Within RPBE on r2SCAN geometries, vacancy-mediated migration of Sb in Mo3Al [Pm-3n] (starting from an Sb_Mo–V_Mo pair, whose minimum-energy arrangement puts Sb on the Al sublattice) (remark: not checked against measurements; the host rearranges differently round the pair and the lone vacancy) is found to have a binding energy of the solute–vacancy pair (positive values mean binding) of 1.62 eV.

boron monoarsenide [F-43m] ((111)[11-2] shear superimposed on a constant hydrostatic tensile stress of 2 GPa, other stress components relaxed, stress and strain relative to the hydrostatic state) was studied in PBEsol, where its true shear stress at a shear strain of 21% equals 15.4 GPa, its true shear stress at a shear strain of 24.5% equals 16.3 GPa, its true shear stress at a shear strain of 28% equals 17.1 GPa, its true shear stress at a shear strain of 31.5% equals 17.5 GPa, its true shear stress at a shear strain of 35% equals 18.0 GPa and its true shear stress at a shear strain of 38.5% equals 18.2 GPa.

Vacancy-mediated migration of Mg in Ni2Al3 [P-3m1] (substitutional on the Al site, paired with V_Al) was studied in optB86b-vdW on r2SCAN geometries (remark: the same calculation in r2SCAN missed its lab check; an upper bound), where its Ea for diffusion at constant cv equals 0.58 eV.

a wurtzite Zn0.67Mg0.33O(0001) capacitor with B-terminated TiB2(0001) electrodes under short-circuit boundary conditions (8 cation planes thick, ordered alloy with zigzag chains of the rarer cation, AlB2-type TiB2 strained to fit the film, abrupt single-domain model, at the interface that the polarization points toward) was studied in r2SCAN+rVV10 (remark: not checked against measurements; the electrode is strained by up to 7.3%; an electrode reconstructed), where its interplanar distance from the film's interfacial cation layer to the nearest electrode plane equals 2.20 Å, its buckling of the first electrode layer equals 0.02 Å, its Bader charge summed over the near half of the electrode, per interface area equals -3.69 e/nm², its ⟨q_Bader⟩ of the film's outermost O atoms equals -1.39 e and its height of the film's outermost O atom relative to its last cation plane equals -0.71 Å.

A Mg atom occupying a Ge lattice site in α-quartz germanium(IV) oxide [P3121] (total spin moment of 0 μB in the 0 charge state and 1 μB in the -1 charge state, with a metastable structure in the 0 charge state) was studied in HSE06 (remark: it has rearranged away from the named sites), where its configuration-coordinate difference ΔQ between the q = 0 and q = -1 equilibrium geometries equals 9.88 amu^½ Å and its largest atomic displacement between the 0 and -1 charge states equals 0.97 Å.

Within r²SCAN, interstitial S in pentatitanium trisilicide [P63/mcm] (S absorbed from S2 gas into its preferred site, coordinated to 6 Ti) (remark: not checked against measurements) is found to have an E_sol (no ZPE) of -3.74 eV and a ZPE-corrected solution energy of -3.70 eV.

Within rev-vdW-DF2, the transition-state structure for O diffusing into NbSi2(10-12) (Si termination) (1.0 O atoms per nm², between the lowest-energy site up to 2.15 Å below the surface and the lowest-energy site 2.15–4.3 Å below it) is found to have a height h of O above the top atoms of the bare surface of -2.51 Å, an O–Si nearest-neighbour distance of 1.69 Å, an O–Nb nearest-neighbour distance of 2.02 Å and an O Bader charge of -1.43 e.

Within PBEsol, the band of the bend of NH bonded to three Al (mixed with the bend of OH bonded to Al and Mo; the 2nd highest in wavenumber of 3 such; 2 modes per cell) at the reacting site after the step O-H* + MoO2Cl2 → O-MoO2Cl* + HCl on AlN(10-10), with one OH on each top Al and one H on each top N (0.9 nm² cell) (remark: not checked against measurements; the product may have lower forms) is found to have an IR intensity per cell with the field normal to the surface of 180 km/mol.

The reaction Si-O + H2 → Si-H + H-O of one molecule with one Si-O bond in amorphous ZrSiO4 (at one 1.65 Å bond picked as typical, with the attacked Si bonded to 4 O, and the leaving O to 1 Si and 2 Zr at angles of 98° and 139° to the bond) was studied in transition-state theory on r2SCAN+rVV10 (remark: not checked against measurements; a learned potential made the glass; may be several orders of magnitude too high; the search is unsure in glasses with a metal; the attacked bond doesn't fully break; no tunnelling or back reaction), where its log10(r/s⁻¹) for the per-bond rate r at 25 °C and an equilibrium gas pressure of 1 bar equals -36.6.

Within TASK on r2SCAN geometries, Zn2SnO4 (P4122) doped with 3.1×10^21 cm^-3 Ta on Sn sites (25% substitution) (neutral dopants in a periodic supercell, undoped r2SCAN lattice parameters, without SOC) (remark: the same calculation in HSE06 missed its lab check; dopant states pin the Fermi level, so the carrier count is an estimate) is found to have an optical effective mass for E ∥ c (pure host, rigid bands, equal electron count) of 0.551 m₀ and a m*_opt ⊥ c (undoped host, rigid bands, same n) of 0.536 m₀.

Within r2SCAN+rVV10, a loss peak (mostly the Ge-H stretch of GeH bonded to three Ge) in the infrared difference spectrum (after less before, reacting groups only, field normal to the surface, 20 cm-1 line width) of the step Ge-H* + SiMe3(NMe2) → Ge-SiMe3* + HNMe2 on Ge(111), with one H on each top Ge atom (1.2 nm² cell) (remark: not checked against measurements; the product may have lower forms) is found to have an infrared (IR) absorption intensity lost per simulation cell, as for one line of the same height of 130 km/mol.

Within r2SCAN+rVV10, one Au atom adsorbed on the Ti(0001) slab with an applied equibiaxial tensile strain of 1.5% (remark: this method missed its lab check on metal adatoms) is found to have an E_ads (vs. isolated atom, negative = bound) of -4.436 eV.

Within PBEsol, the band of the skeletal bend at C bonded to three C and N (mixed with the rock of CH3 bonded to C; the highest in wavenumber of 3 such; one mode per cell) at the reacting site before the step O-SiH2(NHtBu)* + H2O → O-SiH2(OH)* + tBuNH2 (earlier: SiH2(NHtBu)2 binds at O-H and loses NHtBu as tBuNH2) on amorphous InGaZnO4 with 6.9 OH per nm² (1.2 nm² cell) (remark: such values missed their lab check in r2SCAN+rVV10; one small patch, and a learned potential made the glass) is found to have a ν̃_harm of 437 cm-1.

P on Si's site next to interstitial O in beta-Si3N4 [P63/m] (net spin 1 μB at charge -2 and 0 μB at charge -3, in a metastable form at charge -2) was studied in HISS (remark: it has rearranged away from the named sites; one charge is never the lowest (negative U)), where its configuration-coordinate difference ΔQ between the q = -2 and q = -3 equilibrium geometries equals 1.81 amu^½ Å and its largest atomic displacement between the -2 and -3 charge states equals 0.29 Å.

the aqueous oxidation of the Ge-Ge bond of GeH3-GeH3 (a cluster model of germanium) by H2O2 with HCl (extra explicit H2O: 3, etchant: 1 M and preassociated, oxidation: single-step) was studied in LC-ωPBE-D3(BJ)/SMD//B3LYP-D4 (remark: this method missed its lab check; ωB97M-V's barriers for Ge and SiGe are far above those from measured etch rates), where its Gibbs free energy barrier at 25 °C (largest rise from the reactants or any preceding minimum) equals 180.0 kJ/mol and its per-bond log10 TST rate (rate in s⁻¹) for 1 M preassociated etchant at T = 25 °C equals -18.7.

P on O's site in beta-Ga2O3 [C2/m] (on the O site with 4 Ga neighbours at a mean 2.01 Å, net spin 0 μB at charge +5 and 1 μB at charge +4) was studied in DD-r2SCAN (remark: it has rearranged away from the named sites; the same atoms are lower as another defect; one charge is never the lowest (negative U); an unsure charge correction; the carrier changes its orbital on the way; from an extrapolated curve; such barriers missed their lab check, and real ones can be far lower), where its electron capture barrier Eb (classical, CCD, initial charge state q = +5) equals 0.00 eV and its ΔEb for e⁻ capture (Marcus), initial charge state +5 equals 0.00 eV.

Within harmonic transition-state theory on RPBE//rev-vdW-DF2, the reaction Si3H8* → SiH3SiH2* + SiH3* on Ni-terminated δ-Ni2Si(100) (axes b < a < c) precovered with 5.7 CO per nm² (1.05 nm² of surface per periodic cell) (remark: the barrier may be too high, as the path starts above the reactants' lowest state) is found to have a log10 of the reactive sticking coefficient at 300 °C, neglecting site blocking by the layer of -17.3.

The H–Si complex (H_{i}–Si_{C}) in 4H-carborundum (at a hexagonal (h) C lattice site, total spin moment 0 μB in the +1 charge state and 1 μB in the 0 charge state, a metastable rather than ground state in the +1 charge state) was studied in HISS (remark: one charge is never the lowest (negative U); such values missed their lab check), where its vertical optical transition energy for electron ionization at q = 0 equals 2.39 eV and its vertical emission energy for radiative hole capture at charge state 0 equals 1.29 eV.

A Mn atom occupying a Ti lattice site in rutile titanium(IV) oxide [P42/mnm] (spin state with total moment 4 μB for defect charge -1 and 5 μB for defect charge -2) was studied in r²SCAN (remark: depends on the cell's size; the host also self-traps holes; such values missed their lab check), where its free-to-bound emission linewidth at 0 K (hole capture in charge state -2) equals 0.54 eV.

thermal atomic layer deposition of iridium from [Ir(C2H4)2(acac)] and H2O on the Ir(100) surface (doses: 10 Pa for 2 s then 100 Pa for 10 s, with 5 s purges, acac: acetylacetonate) was studied in a mean-field microkinetic model on RPBE//rev-vdW-DF2 (worse than guessing on published processes) (remark: this model missed its lab check; the precursor already loosens a ligand as it lands; the model has no sink for the precursor's carbon, so any that stays limits growth), where its minimum ALD-window substrate temperature (50–400 °C scanned) equals 175 °C.

An O atom (neighbours Ga at 1.89 Å (which has 4 O), Zn at 2.06 Å (6 O), Ga at 2.12 Å (5 O), In at 2.14 Å (5 O)) in In-Ga-Zn oxide (amorphous, 3:1:2 metal atomic ratio) (defect-free, melt-quenched sample 6, broadened by 1 eV, energy scale aligned to the experimental peak of ZnO) was studied in r2SCAN with a full core hole (remark: not checked against measurements; a learned potential made the glass), where its σ_peak (O K-edge absorption, 1st of 3 peaks) equals 1.06 Mb, its maximum cross-section σ_max of O K-edge absorption peak 2 of 3 equals 0.91 Mb and its O K-edge absorption cross section at the 3rd of 3 peaks equals 0.39 Mb.

Within HSE06 on r2SCAN geometries, an O atom (bonded to 1 Ga and 3 Zn at 1.87 to 2.13 Å) (the lower in coupling of 2 such) in amorphous gallium-zinc oxide (1:2 Ga:Zn) (pristine, quenched model 7) (remark: such values missed their lab check; a learned potential made the glass) is found to have a ¹⁷O quadrupole coupling constant (C_Q) of -3.29 MHz.

The reaction La-O + HCl → La-Cl + H-O of one molecule with one La-O bond in La2O3 (amorphous) (at one 2.82 Å bond picked as typical, with the attacked La bonded to 6 O, and the leaving O to 5 La at angles of 81°, 85°, 93° and 175° to the bond) was studied in PBE0-D3(BJ) on r2SCAN+rVV10 geometries (remark: a learned potential made the glass), where its calculated zone-center band gap of the bare supercell before adding the molecule equals 5.51 eV.

The band of the N-H stretch of weakly hydrogen-bonded NH bonded to three Ga (one mode per cell) at the reacting site before the step N-H* + SiMe3(NMe2) → N-SiMe3* + HNMe2 on GaN(10-10) with 1 ML NH2 atop surface Ga and 1 ML H atop surface N (one per site) (cell covering 1.0 square nanometres) was studied in r2SCAN+rVV10 (remark: rough for a hydrogen-bonded group), where its anharmonic wavenumber ν̃_anh (Morse approximation) equals 3154 cm-1.